Simulation summary

r2SCAN+rVV10 predicts that the etch step (*O)2Si(OH)2 + H2O(g) → (*O)Si(OH)3 + *OH (H2O breaking the Si-O back bond, with a neighbouring group of the surface as the proton's relay) on amorphous SiO2 with 4.1 OH per nm² (at a site where one Si atom starts bonded to O at 1.60, O at 1.63, O at 1.64, O at 1.64 Å, 1.45 nm² cell) (remark: not checked against measurements; one patch of a glass that a learned potential made; one site of one small amorphous model; the surface is metastable, as it has a lower form) has an adsorption energy before reaction (negative if bound) of -0.70 eV, a reaction energy from the separated reactants to the product of -0.21 eV and a reaction energy relative to the separated reactants, at the most favorable site found of -0.47 eV. rev-vdW-DF2//r2SCAN+rVV10 gives the etch step (*Si)2(*SiH)GeF + HF(g) → (*Si)(*SiH)GeF2 + *SiH (HF breaking the Ge-Si back bond; Ge in place of the reacting Si atom) on Si(100)-(2×1) passivated with one H per dimer atom (two per dimer) (1.18 nm² cell) (remark: not checked against measurements) an adsorption energy before reaction (negative if bound) of -0.51 eV and a reaction energy from the separated reactants to the product of 0.01 eV.